Computed values

When C5H8O3 (C2/c) is calculated with DFT-HSE06, the calculated direct band gap is 7.98 eV and the calculated electronic band gap E_g with SOC included is 7.98 eV.
When ScPd2In7 (I4/mmm) is calculated with DFT-r2SCAN, the bulk modulus B_0 is 78 GPa.
When Ir-193 Moessbauer spectrometry of RuIr2Cu (P4/mmm) is calculated with DFT-r2SCAN, the Ir isomer shift relative to Ir metal is 0.44 mm/s.
When Hf2C (P-3m1) is calculated with DFT-r2SCAN, the number of electrons in occupied 5d states per Hf atom is 2.9, the occupied Hf 5d band centre relative to E_F is -2.30 eV, the number of electrons in occupied 2p states per C atom is 3.3 and the occupied C 2p band centre relative to E_F is -3.44 eV.
When La8AgIn2 (Immm) is calculated with DFT-r2SCAN, the ω_p is 2.36 eV, the root-mean-square Fermi velocity is 2.54 ×10⁵ m/s, the figure of merit ρ_0λ is 24.1 ×10⁻¹⁶ Ω m², the minimum plasma frequency is 2.28 eV, the maximum plasma energy ħω_p is 2.49 eV and the ρ × λ (best axis) is 22.9 ×10⁻¹⁶ Ω m².
We ran DFT-r2SCAN on ZnGaAl (C2/m) and found that its number of electrons in occupied 3p states per Al atom is 2.3 and its occupied Al 3p band centre relative to E_F is -4.84 eV.
We ran DFT-r2SCAN on Y2FeRh4B4 (Fmmm) and found that its 4d-projected local density of states at the Fermi level per eV per yttrium atom is 0.26, its 3d-projected local density of states at the Fermi level per eV per iron atom is 0.46, its 4d-projected local density of states at the Fermi level per eV per rhodium atom is 0.11 and its 2p-projected local density of states at the Fermi level per eV per boron atom is 0.083.
When CsZnO (Immm) is calculated with r²SCAN+rVV10 shifted to the HSE06 gap, the n_a(589 nm) is 2.06, the refractive index n_b at 589 nm is 1.90 and the index of refraction along c at a wavelength of 589 nm is 1.98.
When BiO2 (R3m) is calculated with DFT-r2SCAN, the ρ × λ (worst axis) is 84.4 ×10⁻¹⁶ Ω m² and the spin polarization of the current is -100 %.
When SrCa2Au (Pnma) is calculated with DFT-r2SCAN, the calculated E_gap is 0.00 eV.
When C4H12O14P2Zn (P-1) is calculated with r²SCAN+rVV10, the mean net atomic charge of Zn from Bader analysis is 1.49 e, the mean net atomic charge of H from Bader analysis is 0.47 e, the mean net atomic charge of C from Bader analysis is 1.10 e, the mean net atomic charge of P from Bader analysis is 3.87 e and the mean net atomic charge of O from Bader analysis is -1.38 e.
When C8H6O2N2S4 (P-1) is calculated with DFT-HSE06, the calculated direct band gap is 1.86 eV and the calculated electronic band gap E_g with SOC included is 1.80 eV.
We ran DFT-r2SCAN on Rb2Gd4Cu4S9 (C2/m) and found that its b-axis electron effective mass is 0.38 mₑ and its electron effective mass along a is 1.2 mₑ.
When C9H24Al2N2 (P2/c) is calculated with r²SCAN+rVV10 shifted to the HSE06 gap, the refractive index n (λ → ∞) is 1.60, the high-frequency dielectric constant ε_∞ is 2.56, the optical constant n at 589 nm is 1.62, the birefringence in the long-wavelength limit is 0.011, the double refraction for 589 nm light is 0.012 and the reciprocal dispersive power is 53.
When K3YSb2Te6 (C2/m) is calculated with DFT-HSE06, the calculated direct band gap is 2.05 eV, the calculated electronic band gap E_g with SOC included is 1.72 eV and the calculated spin-orbit-corrected direct band-gap energy is 1.91 eV.
When In3Ga2F9 (R-3c) is calculated with DFT-HSE06, the calculated direct band gap is 4.33 eV and the calculated electronic band gap E_g with SOC included is 4.21 eV.
When HfTa2Ga2 (P4/mbm) is calculated with DFT-r2SCAN, the optical dielectric constant (real part, 633 nm) is 4.0 and the dielectric loss factor ε″ at 633 nm wavelength is 15.
When LaGeO3Cl (C2/m) is calculated with DFT-r2SCAN, the E_hull is 60 meV/atom, the cohesive energy is 5.54 eV/atom and the D_calc is 5.05 g/cc.
When Zr4CoSi (I422) is calculated with DFT-r2SCAN, the 4d-projected local density of states at the Fermi level per eV per zirconium atom is 0.77, the 3d-projected local density of states at the Fermi level per eV per cobalt atom is 0.45 and the 3p-projected local density of states at the Fermi level per eV per silicon atom is 0.10.
When La3Ga5ZrO14 (P321) is calculated with DFT-r2SCAN, the elastic tensor component C11 is 183 GPa, the elastic tensor component C12 is 101 GPa, the elastic tensor component C13 is 100 GPa, the elastic tensor component C33 is 254 GPa, the elastic tensor component C44 is 49.2 GPa and the elastic tensor component C14 is -7.0 GPa.
We ran r²SCAN+rVV10 shifted to the HSE06 gap on BaAl2Se4 (I422) and found that its refractive index n (λ → ∞) is 2.22, its high-frequency dielectric constant ε_∞ is 4.94, its optical constant n at 589 nm is 2.31, its birefringence in the long-wavelength limit is 0.072, its double refraction for 589 nm light is 0.083 and its reciprocal dispersive power is 19.
When C15H10O3 (Cc) is calculated with r²SCAN+rVV10, the effective mass of holes in the a direction is 2.8 mₑ and the effective mass of holes along c* is 7.5 mₑ.
When Ni(PF6)2 (P-1) is calculated with r²SCAN+U+rVV10, the mean net atomic charge of Ni from Bader analysis is 1.57 e, the mean net atomic charge of P from Bader analysis is 3.99 e and the mean net atomic charge of F from Bader analysis is -0.80 e.
When Mo3RhB3 (Cmcm) is calculated with DFT-r2SCAN, the average volume per atom is 10.9 Å3/atom.